Computed values

(101) surface of α-cristobalite SiO2 with a single-silanol density of 4.9 nm⁻², C atom (in C6H17HfN2O; bonded to 3 H and C; one of 2 alike) of the adsorbed product of the step O-Hf(NEtMe)3* + H2O → O-Hf(NEtMe)2(OH)* + HNEtMe (earlier: Hf(NEtMe)4 binds at O-H and loses NEtMe as HNEtMe), coverage 0.61 per nm² / PBEsol ΔSCF on r2SCAN+rVV10 geometries (remark: not checked against measurements; the product may have lower forms) / ΔBE(C 1s) vs. C bonded to 3 H and 1 C in Hf(NEtMe)4(g) -0.43 eV